Simulation summary

* CdHgTe2 (space group P3m1, no. 156): hybrid DFT (HSE06) calculated bandgap 0.6 eV
* GaIn4P5 (space group Cmc2_1, no. 36): hybrid DFT (HSE06) calculated bandgap 1.6 eV; vs expt.: Ga0.2In0.8P (alloy, F-43m): band gap = 1.54 eV (single crystal, 300 K, direct, absorption)
* VPS3 (vanadium phosphorus trisulfide) (space group C2/m, no. 12): hybrid DFT (HSE06) calculated bandgap 2.8 eV
* Li2MgNb4O8 (space group P2/m): DD-r2SCANH with spin-orbit coupling calculated bandgap 2.4 eV